{"formula": "V2AlC (vanadium aluminum carbide)", "sg": "No. 194", "case": "sodium diffusion by exchange with a vacancy, on the Al sublattice, in a pair with one Al vacancy", "xc": "r²SCAN", "Na magnetic moment at the saddle point [μB]": 0, "V_rel (saddle point) [Å³]": 8.1, "minimum Na-V distance at the transition state [Å]": 2.71, "minimum Na-Al distance at the transition state [Å]": 2.83}